Simulation summary

| Compound | Case | Functional | Remark | Nd dopant solution energy vs. hexagonal Nd$_{2}$O$_{3}$ taken in and monoclinic HfO$_{2}$ expelled [eV per Nd] | Doping-induced shift of the dopant-side vacuum level relative to the far-side vacuum level [eV] |
|---|---|---|---|---|---|
| substrate-free Hf$_{0.5}$Zr$_{0.5}$O$_{2}$ film 6 cation layers thick, cut parallel to the (101) plane of the tetragonal P42/nmc crystal | indexed on a 3.6 × 3.6 × 5.2 Å cell, Hf and Zr in alternate planes, bare, doped with 2 Nd for Hf and 1 O vacancy per 45 Å² cell, dopants in the outermost cation layer | LDA on r2SCAN+rVV10 geometries | not checked against measurements; the doped film is only metastable | -1.109 | -0.30 |